DFT results

K3LaO7Si2 (P6_3/mmc)
functional: r2SCAN + SOC
SOC-corrected r2SCAN band gap: 4.08 eV